Formula; Case; Functional; Remark; Mean reaction energy (from zero up to this coverage) [eV]
S adsorbed on clean NiAl(110), coverage 1.1 nm⁻²; reaction H2S(g) → S(surface) + H2(g), simulation cell with a 0.92 nm² cross-section parallel to the surface; RPBE//r2SCAN+rVV10; r2SCAN+rVV10 missed its lab check; -1.23